Computed values

| formula | space group | case | functional | remark | isotropic ⁶⁹Ga hyperfine coupling a [MHz] | axial ⁶⁹Ga hyperfine coupling b (A∥ = a + 2b) [MHz] |
|---|---|---|---|---|---|---|
| wurtzite GaN | P63mc | Li on Ga's site, charge -1, spin 1/2, about C3v symmetry, nucleus: Ga with 4 N at 1.95 to 1.96 Å, 2.97 Å from the atom with the most spin | r2SCAN on HSE06 geometries | the isotropic part lacks core polarization; in a test radical the isotropic part was over 25% off the all-electron value | -6.22 | 0.25 |
| β-Ga2O3 | C2/m | N on O's site next to interstitial H, charge +1, spin 1/2, on the O site with 3 Ga at a mean 1.87 Å, about C1 symmetry, nucleus: Ga with 5 O at 1.95 to 2.11 Å and 1 N at 1.96 Å, 1.96 Å from the atom with the most spin | r2SCAN on HSE06 geometries | this charge is never the stable one; the isotropic part lacks core polarization; in a test radical the isotropic part was over 25% off the all-electron value | -111 | 1.99 |